DFT results

With HSE06, we obtain for NbN (space group Pm-3m) (with the lattice vectors of NbO) a computed band gap of 0.00 eV. When unstrained NbN (phase not stated) is measured, the band gap is 0 eV (a metal, no gap).
Calculations on Co3N (space group P6_322) (+1.5% [0001] uniaxial strain, lateral dimensions fixed) with rMGGAC yield a computed band gap of 0.00 eV.
With PBEsol, we obtain for Pb6HgTe7 (space group I4/mmm) a computed band gap of 0.00 eV.
Calculations on La2ZnSi (space group Pmc2_1) with HSE06 yield a computed band gap of 0.00 eV.